DFT results

Zr₆GeSb [P-4], (100) surface
functional: DFT (r2SCAN)
specific surface energy: 1.55 J m-2

TiSi₂P₄ [R3m]
functional: DFT (r2SCAN)
formation energy: -0.42 eV atom⁻¹

Hg₂Pd₉Ca [I4/mmm], (114) surface
functional: DFT (r2SCAN)
electron work function: 4.37 eV

Ga₂Ta₃C₂ [P-3m1], (01-13) surface
functional: DFT (r2SCAN)
electron work function: 3.94 eV

Th₂YKO₆ [P-3m1]
functional: DFT (r2SCAN)
bulk modulus: 101 GPa

ThY₂SrTe₆ [C2/m]
functional: r2SCAN+rVV10
density: 5.68 g/cm³
energy relative to competing phases: 46 meV/atom
cohesive energy per atom: 4.83 eV atom⁻¹

BiIn₂Te [R-3m]
functional: r2SCAN+rVV10
shear modulus μ: 21 GPa
elastic modulus (E): 55 GPa

InPb₂Te₂I [Cmcm], (010) surface
functional: r2SCAN+rVV10
specific surface energy: 0.22 J m-2

PbGaTlHf₄N₂ [P3m1], (0001) surface
functional: DFT (r2SCAN)
remark: on the Tl side of (0001), next to Tl
Ea(H₂(g) dissociative adsorption, r2SCAN): 1.5 eV
E_ads(dissociated H₂, adjacent fragments, r2SCAN): 0.98 eV
r2SCAN TS energy for H₂ dissociation relative to the gas-phase molecule and clean surface: 1.50 eV

B82-Zr2Al [P63/mmc], (10-13) surface
functional: DFT (r2SCAN)
specific surface energy: 1.94 J m-2

Cd₂Ca₃As₂Se₂ [R-3m]
functional: r2SCAN+rVV10
shear modulus μ: 35 GPa
elastic modulus (E): 87 GPa

Au2TlP2 [Cmcm]
functional: DFT (r2SCAN)
formation energy: -0.19 eV atom⁻¹

Zn₅O₁₀P₂ [I-42d]
functional: hybrid DFT (HSE06)
calculated minimum direct band gap: 4.42 eV

TlCu3O4 [P4/mmm]
functional: r2SCAN+U+rVV10
formation energy: -0.66 eV atom⁻¹

HfNb₄C₃NH [Cm], (103) surface
functional: DFT (PBEsol)
specific surface energy: 1.94 J m-2

Cd3Al7B12 [P31m]
functional: DFT (r2SCAN)
elongation of the equilibrium crystal habit: 1
flatness of the equilibrium crystal habit: 6.34
dominant facet family's share of the equilibrium crystal shape (ECS) area: 77 %
⟨γ⟩_Wulff: 0.57 J m-2
ΔEf (5 nm particle): 0.079 eV atom⁻¹
ECS sphericity: 0.56

Ti₁₁Ca₁₂H₂O₃₃ [P1]
functional: r2SCAN+U
bulk modulus: 152 GPa

Ba2LuBO2N2 [C2/m], (112) surface
functional: DFT (r2SCAN)
specific surface energy: 0.89 J m-2

Cd₃SiO₄F₂ [Pnma], Br(O)
functional: the study of a defect (r2SCAN, against HSE06's band edges)
defect formation energy for a midgap Fermi level, minimized over the allowed atomic chemical potentials: 1.40 eV

Nb₄Si₃P₅ [P-42m]
functional: DFT (r2SCAN)
magnetization M: 0.00 μB per atom

Sc4SeS2 [R-3m]
functional: DFT (r2SCAN)
density: 3.87 g/cm³
energy relative to competing phases: 33 meV/atom
cohesive energy per atom: 5.23 eV atom⁻¹
density of states at the Fermi level: 0.46 per eV per atom

RbCs₆SiAs₇S₁₅ [P1]
functional: hybrid DFT (HSE06)
calculated minimum direct band gap: 2.74 eV

AuV₃C₂ [P-3m1], no spin
functional: DFT (r2SCAN)
density: 9.16 g/cm³
cohesive energy per atom: 5.95 eV atom⁻¹
density of states at the Fermi level: 0.475 per eV per atom

Y₅Si₃C [P6₃/mcm]
functional: DFT (r2SCAN)
formation energy: -0.72 eV atom⁻¹